Computed values

Within r2SCAN+rVV10, the (010) surface plane of zirconium orthogermanate (ZrGeO₄) (space group P2₁/c) (4.7 Å film) is found to have an electron affinity of 4.37 eV.
the GaIn₄P₅ (100) surface (space group I-4m2) (4.1 Å film) was studied in r²SCAN, where its electron affinity equals 3.82 eV.
Within r²SCAN, the CdTe₃Zn₂ (100) surface (space group Cmc2₁) (13.1 Å film) is found to have an electron affinity of 3.44 eV.
The (100) surface of Ag2HgSI2 (space group Cmc21) (20.3 Å film) was studied in GGA-PBEsol, where its electron affinity equals 4.38 eV.
The (001) surface plane of zirconium titanate (ZrTiO₄) (space group P2₁) (10.2 Å film) was studied in r²SCAN, where its electron affinity equals 1.21 eV.
Within HLE17, a nanosheet of Se₆Sn₂Te is found to have an electron affinity of 6.23 eV.
Within r2SCAN+D3(BJ), the BeF₃Rb (001) surface (space group P2₁2₁2₁) (12.5 Å film) is found to have an electron affinity of 0.35 eV.
Within HSE, the AlInSe₂ (001) surface (space group C2/c) (12.3 Å film) is found to have an electron affinity of 3.68 eV.